Simulation summary

With r2SCAN, we obtain for trigonal GaAl$_{3}$As$_{4}$ (gallium aluminum arsenide) (No. 156) a lowest ω$_{opt}$(Γ) (< 0 if imaginary) of 56.51 cm^-1, a direction-averaged optical dielectric constant of 8.884 and a direction-averaged n(0) of 2.981. In experiments on Al0.75Ga0.25As (alloy, F-43m), the refractive index is 3.027 (film, at 1550 nm, m-line grating coupling).

With SevenNet-l3i5 (machine-learned potential), we obtain for orthorhombic Sr-Mg-Ga-Al compound SrMgGaAl$_{2}$ (No. 44) a volume per atom of 23.1 Å³ per atom.

With r2SCAN+D3(BJ)-ATM, we obtain for monoclinic LiZnSO$_{4}$F (No. 15) a ΔE$_{f}$ of -1.99 eV atom⁻¹.

With r2SCAN, we obtain for SrHfCoAs2 (I-4m2) a volume per atom of 21.6 Å³ per atom.

With LAK, we obtain for tetragonal SrRh$_{2}$B$_{2}$N (No. 139) (at 10 GPa) a theoretical E$_{gap}$ of 0.00 eV.

With r2SCAN, we obtain for rhombohedral AlB (aluminum boride) (No. 166) a theoretical E$_{gap}$ of 0.00 eV.

With HSE06, we obtain for tetragonal AgNi$_{2}$AlO$_{4}$ (silver nickel aluminum oxide) (No. 121) (on the lattice of AgZn2AlO4) a largest atomic spin magnetic moment of 1.647 μB.

Calculations on TiSe3 (P21/m) (+3.6% shear strain between [010] and [100]) with GFN1-xTB (tight binding) (remark: doubtful) yield a theoretical E$_{gap}$ of 0.00 eV.

Calculations on orthorhombic Ba$_{3}$SrHf$_{4}$O$_{12}$ (barium strontium hafnium oxide) (No. 38) (+2.4% biaxial strain in the (001) plane) with PET-MAD-S 1.6 (machine-learned potential) yield a strain energy of 15.82 meV atom⁻¹ and an average in-plane stress (tensile positive) of 7.151 GPa.

With HSE06, we obtain for tetragonal Ni-Au-Cu compound Ni$_{2}$AuCu$_{3}$ (No. 123) a ΔE$_{f}$ of 0.10 eV atom⁻¹.

With HSE06, we obtain for triclinic Ca$_{4}$RuN$_{4}$ (calcium ruthenium nitride) (No. 2) a ΔE$_{f}$ of -0.59 eV atom⁻¹.

Calculations on tetragonal Cu-Ni-Pt compound Cu$_{2}$NiPt (No. 123) with PBEsol yield an incompressibility of 213 GPa.

Calculations on monoclinic HfZrS$_{3}$Te (No. 8) (+1.5% biaxial strain in the (100) plane, other dimensions held) with r2SCAN+D3(BJ) yield a theoretical E$_{gap}$ of 0.39 eV.

Calculations on Al4GaInP2As4 (Cm, #8) (+3% equibiaxial strain in (100), other strain components zero) with GFN1-xTB (tight binding) yield a strain energy of 16.78 meV atom⁻¹ and an average in-plane stress (tensile positive) of 3.840 GPa.

With r2SCAN, we obtain for tetragonal Mg-Hf-Zr-Cu compound Mg$_{2}$HfZrCu$_{4}$ (No. 123) a crystallographic density D$_{x}$ of 7.517 g/cm3, an avg. NN distance r$_{NN}$ of 2.730 Å, a cell parameter a of 4.470 Å, a length of lattice vector c of 6.330 Å and an average Cu-site bond length (8 nearest neighbors) of 2.739 Å.

Calculations on hexagonal CsRbY$_{2}$Se$_{4}$ (cesium rubidium yttrium selenide) (No. 187) with LDA yield a theoretical direct band gap of 2.398 eV.

Calculations on tetragonal InB$_{3}$P$_{2}$Sb$_{2}$ (No. 115) with HSE06 yield a Debye temperature from elastic wave velocities of 483.9 K.

Calculations on hexagonal AgLaO$_{2}$ (silver lanthanum oxide) (No. 194) with r2SCAN (remark: without LO-TO splitting) yield a highest phonon wavenumber at q = 0 (without LO–TO splitting) of 448 cm^-1.

With r2SCAN, we obtain for rhombohedral RuAlCl$_{6}$ (ruthenium aluminum chloride) (No. 166) (-1% uniaxial strain along [0001]) (remark: not the ground state) a magnetic moment of 0.00 μ_B/atom.

Calculations on Zr4Ag (I4/mmm) with r2SCAN yield a volume per atom of 21.9 Å³ per atom.

Calculations on rhombohedral AuSn$_{2}$Sb (gold tin antimonide) (No. 166) (+1% biaxial strain in the (0001) plane) with PBEsol yield an electronic density of states near the Fermi level (within about 0.2 eV) of 0.471 states/eV per atom, a mean magnitude of the group velocity on the Fermi surface of 9.307 10⁵ m/s, a strain energy of 0.406 meV atom⁻¹ and an average in-plane stress (tensile positive) of 0.207 GPa.

Calculations on monoclinic SnMoS$_{4}$ (tin molybdenum sulfide) (No. 8) with PBEsol+DMFT yield a theoretical E$_{gap}$ of 0.00 eV.

With TPSS, we obtain for CsNaO (P4/nmm) a ΔE$_{f}$ of -1.08 eV atom⁻¹.

Calculations on hexagonal Hf-Zr compound HfZr$_{2}$ (No. 191) with r2SCAN+D3(BJ)-ATM yield an electronic density of states near the Fermi level (within about 0.2 eV) of 0.703 states/eV per atom and a mean magnitude of the group velocity on the Fermi surface of 3.833 10⁵ m/s.